Computed values

Formula & Space group & Method & Highest polar longitudinal frequency [cm-1] & observed \\
\hline
BiRuF6 & R-3 & r²SCAN and HSE06 & 584 & - \\
ZnBaP2O7 & P-1 & r²SCAN & 1260 & - \\
beta-MoSi2 & P6222 & r²SCAN & 463 & - \\
10H-ZnS & P63mc & r²SCAN & 342 & ZnS (zincblende, F-43m): zone-centre LO phonon 352 cm⁻¹ (298 K) \\
CaSi7N10 & Pc & r²SCAN & 1208 & - \\
ZrTi2Pt4Sb4 & I-42m & r²SCAN & 265 & - \\
BiLuO4 & C2/c & r²SCAN & 639 & - \\
UCsO3Cl & P21/m & r²SCAN & 908 & - \\
As2O5 & P212121 & r²SCAN & 968 & - \\
RuCuF7 & Imma & r²SCAN and HSE06 & 747 & - \\
Al4ZnO7 & C2/c & r²SCAN & 975 & - \\
ordered Hg0.125Cd0.875Te & F-43m & r²SCAN and r²SCAN+rVV10 & 164 & - \\
Ga2Na2GeS6 & Fdd2 & r²SCAN & 417 & - \\
FeKH4P4O14 & P-1 & r²SCAN+U+rVV10 and HSE06 & 3017 & - \\
hexagonal CdCsCl3 & P63/mmc & r²SCAN and r²SCAN+rVV10 & 294 & - \\
WS2 & P-6m2 & r²SCAN and r²SCAN+rVV10 & 442 & - \\